(2,4-dimethylpentadienyl)(ethylcyclopentadienyl)ruthenium adsorbed on bare θ-TaN(0001), ending in Ta, not dissociated, surface concentration 1.12E14 cm-2 by rev-vdW-DF2 (remark: partly dissociated, with a bond stretched by over 18%; the surface is metastable, as it has a lower form; at best metastable, as a reacted form is lower in r2SCAN+rVV10) => shortest bond from adsorbate Ru to surface Ta 2.70 Å